Simulation summary

- CrZn<sub>3</sub>Se<sub>4</sub> (#215), non-spin-polarized: HSE12s (remark: doubtful) calculated band gap 1.8 eV
- Rb<sub>2</sub>LiNF<sub>6</sub> (#225): HSE calculated smallest direct gap 4.344 eV
- Mg<sub>3</sub>Ru<sub>2</sub>In<sub>2</sub> (#166): r2SCAN+rVV10 volume 18 Å³/atom
- Ti<sub>8</sub>Cr (#139): r2SCAN+rVV10 volume 16 Å³/atom
- zirconium disulphide (#186): DSH calculated smallest direct gap 2.759 eV
- Sr<sub>2</sub>CoN<sub>2</sub>O<sub>8</sub> (#12): GGA-PBEsol (remark: doubtful) volume 13 Å³/atom
- TaW<sub>4</sub>MoAs<sub>6</sub> (#156), uniaxial strain ε = +1.6% along [0001]: SevenNet-0 (machine-learned potential) energy relative to the unstrained cell 3.208 meV/atom, uniaxial stress, positive in tension 3.609 GPa
- Pb<sub>3</sub>MnBi<sub>2</sub>O<sub>9</sub> (#164), using the Ba<sub>3</sub>MnBi<sub>2</sub>O<sub>9</sub> cell parameters: HSEsol net magnetic moment 0.2 μB/atom
- TaCoAl (#189): SevenNet-l3i5 (machine-learned potential) shear modulus (Hill average) 35.80 GPa, Young's modulus (Hill average) 101.8 GPa, elastic constant C11 258.0 GPa, elastic constant C12 173.9 GPa, elastic constant C13 221.1 GPa, elastic constant C33 245.1 GPa
- RbBe<sub>4</sub>As<sub>3</sub> (#123): GGA-PBEsol (remark: without LO-TO splitting) highest zone-center phonon frequency 554 cm-1
- HfV<sub>2</sub>C<sub>2</sub> (#71): HSE elastic Debye temperature 627.2 K
- FrAg<sub>3</sub>S<sub>2</sub> (#164): HSE mean electron effective mass 0.57 m_e
- Cu2MoSe4 (I-42m): rev-vdW-DF2 calculated smallest direct gap 1.055 eV
- AgNiIn<sub>2</sub> (#156): DFT-LDA (remark: doubtful: the k-mesh, or the interpolation on it, may be too coarse) density of states within about 0.2 eV of the Fermi level 0.527 states/eV per atom, mean Fermi velocity 5.590 10⁵ m/s
- K<sub>2</sub>CdTiO<sub>4</sub> (#82): PBEsol+DMFT calculated band gap 4.9 eV
- magnesium aluminium oxide (#160), uniaxial strain ε = -1.2% along [11-20]: r²SCAN calculated smallest direct gap 5.650 eV
- HfZrN2 (P-6m2), started as P3m1: revTPSS (remark: doubtful) mean Fermi velocity 4.781 10⁵ m/s
- C<sub>5</sub>H<sub>3</sub>I<sub>2</sub>N (#42), external pressure of 2 GPa: AK13 calculated smallest direct gap 3.554 eV
- MgHgZn<sub>2</sub>TeSe<sub>3</sub> (#8), -1.5% biaxial strain parallel to (001): PET-OMat-S (machine-learned potential) volume 27 Å³/atom
- Fe3CuPtNi7 (Pmmm): AM05 density of states within about 0.4 eV of the Fermi level 0.935 states/eV per atom, spin polarisation near the Fermi level -61.92 %, largest spin moment on one atom 2.901 μB
- FeRh<sub>4</sub>CuGa<sub>2</sub> (#123): r²SCAN net magnetic moment 0.6 μB/atom
- MgLa<sub>3</sub>O (#221): rSCAN (remark: doubtful: it includes the strain energy of another functional's geometry) formation energy -1.3 eV/atom
- KMnBiCl<sub>6</sub> (#149): PBEsol+DMFT largest lasting moment of a d shell in the paramagnet 4.858 μB, largest instantaneous moment of a d shell 4.872 μB
- CAuClSe (#63), -1% biaxial strain parallel to (010): DFT-LDA hole mass (harmonic mean over directions) 1.294 m_e
- SbS (#164), -1% biaxial strain parallel to (0001): PET-OMat-S+D3(BJ) (machine-learned potential) volume 25 Å³/atom
- vanadium tribromide (#12), antiferromagnetic order between adjacent (100) planes: r2SCAN+D3(BJ) (remark: doubtful: the cell isn't fully relaxed) density of states within about 0.4 eV of the Fermi level 0.935 states/eV per atom
- HfTiS3Se (Pm), +1% biaxial strain in the (100) plane: HSE06+D3 volume 22 Å³/atom
- Co2HfSi2 (I4/mmm), +3% uniaxial strain along [110]: r²SCAN mean transverse strain -0.674 %
- In<sub>5</sub>Al<sub>3</sub>N<sub>4</sub>Sb<sub>4</sub> (#160): HSE formation energy 0.0 eV/atom
- InAlSbAs (R3m): r²SCAN (remark: doubtful: the gap is so narrow that the bands may be crossed or inverted) calculated band gap 0.1 eV
- C<sub>11</sub>H<sub>17</sub>NO<sub>3</sub> (#1), +1.5% [001] uniaxial strain, lateral dimensions fixed: HSE06+D3(BJ) (remark: doubtful) mean electron effective mass 4.39 m_e
- Hf<sub>2</sub>Te (#63): GGA-PBEsol volume 21 Å³/atom